Computed values

When Al3AcCaO7 (Cmm2) is calculated with r²SCAN, the hull distance is 1 meV/atom, the crystal binding energy relative to isolated atoms is 6.46 eV atom⁻¹, the ρ_calc is 4.73 g/cm³ and the SOC-corrected formation energy is -3.437 eV atom⁻¹.